Calculated properties

MgNiGe in Pnma | DFT-PBE | ΔEf -0.4 eV per atom
NbMnPb in P-62m | LAK | net spin moment 1.1 μB per atom